Computed values

## (111) face of silicon with one hydrogen atom bonded to each outermost atom, recoil ejection of H from the surface, kick along the outward normal to the H atom, which has 1 H-Si bond to the surface and is outermost, 1.15 nm² cell at 0 K, one trajectory after a recoil of 3.642 eV
r2SCAN molecular dynamics results
H rise (t = 2.16 fs): 0.53 Å
H rise (t = 5.06 fs): 1.05 Å
H rise (t = 9.53 fs): 1.57 Å
H rise (t = 14.91 fs): 2.01 Å